First-principles data

## CuGaHg2S4 (space group Pmn2_1)
r2SCANh results
magnetic moment: 0.00 μB/atom

## AlC2Hf3 MAX phase
r2SCAN results
magnetic moment: 0.00 μB/atom